Calculated properties

When a statistically disordered mixed crystal of Sn₀.₅Ir₀.₅O₂ (No. 136) is calculated with r²SCAN (remark: Its Ir was calculated without spin, though such an ion may have a moment. In our three tests the state with spin was the lower, so these values may be a wrong state's), the mean nearest-neighbor Sn–O bond distance is 2.05 Å and the mean nearest-neighbor Ir–O bond distance is 2.00 Å.
We ran r²SCAN on Cu on Ga's site next to Te on As's site in zinc-blende GaAs (F-43m) and found that its trap level Et − Ev (0/-) is 0.18 eV.
We ran DD-RSH-CAM on the O vacancy (V_{O}) in Ga3 In1 O6 (No. 2) (lattice site 2i, frac. coords [0.24, 0.32, 0.4]) (remark: further charges may be stable) and found that its trap level Et − Ev (2+/0) is 3.79 eV and its trap depth Ec − Et (2+/0) is 1.43 eV.
We ran r²SCAN on the Er1 Ge1 Ti1(101) surface (No. 129) (Er-terminated, with Er beneath) and found that its electron work function is 3.2 eV.
When the B vacancy (V_{B}) in B4 O7 Pb1 (No. 31) (site multiplicity 4, Wyckoff letter b, coordinates 0.25, 0.82, 0.97) is calculated with r2SCAN with HSE06 band edges (remark: further charges may be stable), the trap level Et − Ev (2-/3-) is 1.70 eV and the trap depth Ec − Et (2-/3-) is 3.93 eV.
When an I-for-Se substitution (I_{Se}) in Ge1 Ir1 Se1 (No. 4) (at (0.15, 0.75, 0.62) on Wyckoff site 2a, growth optimized to form this defect) is calculated with r2SCAN with HSE06 band edges (remark: further charges may be stable), the defect formation energy at the valence band maximum (q = +1) is 1.35 eV and the defect formation energy at the valence band maximum (q = 0) is 2.59 eV.
When the Sc vacancy (V_{Sc}) in Sb1 Sc1 Se3 (No. 160) (defect formation energy minimized over growth conditions) is calculated with r2SCAN+rVV10 with HSE06 band edges (remark: further charges may be stable), the defect formation energy at the valence band maximum (q = +1) is 1.69 eV, the defect formation energy at the valence band maximum (q = 0) is 1.57 eV, the defect formation energy at the valence band maximum (q = -1) is 1.58 eV, the defect formation energy at the valence band maximum (q = -2) is 1.62 eV and the defect formation energy at the valence band maximum (q = -3) is 1.71 eV.
When the neutral Ba vacancy (V_{Ba}) in fresnoite (Ba₂TiSi₂O₈) (Ba-rich conditions) is calculated with r²SCAN, the energy of formation is 11.0 eV.